Q: What does r2SCAN+rVV10 give for amorphous Si57C43 at 2.589 g/cm³ (remark: a learned potential made the glass; this method failed its lab check; its conductivities tend to be low)?
A: The κAF(100 K) is 0.465 W/(m·K), the κAF(150 K) is 0.716 W/(m·K), the κAF(200 K) is 0.887 W/(m·K), the κAF(250 K) is 1.00 W/(m·K), the κAF(400 K) is 1.18 W/(m·K) and the κAF(500 K) is 1.23 W/(m·K).

Q: What does r2SCAN+rVV10 give for melt-quenched amorphous Si-Ba-Al-O-N (cation ratio Si:Ba:Al = 66:18:16, N/(N+O) = 0.59) (remark: a learned potential made the glass; this method failed its lab check; its conductivities tend to be low)?
A: The κAF(600 K) is 1.03 W/(m·K).

Task: estimate the r2SCAN+rVV10 result for amorphous Hf75Si25 oxynitride with 50% N (remark: a learned potential made the glass; this method failed its lab check; its conductivities tend to be low).
Answer: κAF(100 K) 0.360 W/(m·K), κAF(150 K) 0.488 W/(m·K), κAF(200 K) 0.588 W/(m·K), κAF(250 K) 0.665 W/(m·K), κAF(400 K) 0.798 W/(m·K) and κAF(500 K) 0.842 W/(m·K)

Task: estimate the r2SCAN+rVV10 result for melt-quenched amorphous GeGaTaOx (Ge:Ga:Ta = 73:18:9) (remark: a learned potential made the glass; this method failed its lab check; its conductivities tend to be low).
Answer: κAF(100 K) 0.348 W/(m·K), κAF(150 K) 0.438 W/(m·K), κAF(200 K) 0.493 W/(m·K), κAF(250 K) 0.531 W/(m·K), κAF(400 K) 0.596 W/(m·K) and κAF(500 K) 0.618 W/(m·K)

Task: estimate the r2SCAN+rVV10 result for melt-quenched amorphous titanium lanthanum oxide (La/(Ti+La) = 0.12) (remark: a learned potential made the glass; this method failed its lab check; its conductivities tend to be low).
Answer: κAF(600 K) 1.28 W/(m·K)

Q: What does r2SCAN+rVV10 give for melt-quenched amorphous TaTiGeHfOx (Ta:Ti:Ge:Hf = 52:21:20:7) (remark: a learned potential made the glass; this method failed its lab check; its conductivities tend to be low)?
A: The κAF(600 K) is 0.824 W/(m·K).

Task: estimate the r2SCAN+rVV10 result for melt-quenched amorphous Ge–As–Se (25 at.% Ge, 45 at.% As and 30 at.% Se) (remark: a learned potential made the glass; this method failed its lab check; its conductivities tend to be low).
Answer: κAF(100 K) 0.163 W/(m·K), κAF(150 K) 0.175 W/(m·K), κAF(200 K) 0.180 W/(m·K), κAF(250 K) 0.183 W/(m·K), κAF(400 K) 0.185 W/(m·K) and κAF(500 K) 0.186 W/(m·K)

Task: estimate the r2SCAN+rVV10 result for amorphous As41Ge28Se31 (remark: a learned potential made the glass; this method failed its lab check; its conductivities tend to be low).
Answer: κAF(600 K) 0.184 W/(m·K)

Task: estimate the r2SCAN+rVV10 result for melt-quenched amorphous tin gallium oxide (Ga/(Sn+Ga) = 0.24) (remark: a learned potential made the glass; this method failed its lab check; its conductivities tend to be low).
Answer: κAF(600 K) 0.965 W/(m·K)

Task: estimate the r2SCAN+rVV10 result for amorphous Zn60Sn23In17 oxide (remark: a learned potential made the glass; this method failed its lab check; its conductivities tend to be low).
Answer: κAF(600 K) 0.904 W/(m·K)

Task: estimate the r2SCAN+rVV10 result for amorphous Si42Al23Mg23Sr12 oxynitride with 44% N (remark: a learned potential made the glass; this method failed its lab check; its conductivities tend to be low).
Answer: κAF(100 K) 0.440 W/(m·K), κAF(150 K) 0.661 W/(m·K), κAF(200 K) 0.820 W/(m·K), κAF(250 K) 0.934 W/(m·K), κAF(400 K) 1.12 W/(m·K) and κAF(500 K) 1.19 W/(m·K)

Task: estimate the r2SCAN+rVV10 result for melt-quenched amorphous InZnHfOx (In:Zn:Hf = 41:40:19) (remark: a learned potential made the glass; this method failed its lab check; its conductivities tend to be low).
Answer: κAF(100 K) 0.449 W/(m·K), κAF(150 K) 0.590 W/(m·K), κAF(200 K) 0.688 W/(m·K), κAF(250 K) 0.754 W/(m·K), κAF(400 K) 0.856 W/(m·K) and κAF(500 K) 0.885 W/(m·K)